Calculated properties

When a Ga atom (bonded to 4 O at 1.81 to 1.89 Å) in a-InGaZnO₄ cooled at a rate of 270 × 10¹² K/s (sample 8, generated by quenching, no defect introduced) is calculated with r²SCAN (remark: such values missed their lab check; a learned potential made the glass), the ⁷¹Ga NMR quadrupolar coupling parameter C_Q is 14.4 MHz and the quadrupole asymmetry parameter η is 0.51.